Computed values

1. In-doped cubic ZnS (F-43m) with 1.56% of the Zn sites substituted (4.0×10²⁰ cm⁻³), periodic array of neutral dopants, at the undoped r2SCAN lattice, no spin-orbit coupling: DFT-r2SCAN (remark: not checked against measurements; its carriers are neither clearly free nor bound) theoretical first moment of the majority-spin In s-derived in-gap band, measured from the VBM 2.58 eV, theoretical E_min − E_VBM of the majority-spin In s in-gap band 2.36 eV, theoretical maximum energy of the majority-spin In s-derived gap states above the VBM 2.63 eV, electron filling of the spin-majority In s-derived gap level 96 %, In projection of the majority-spin In s-like in-gap band 43 %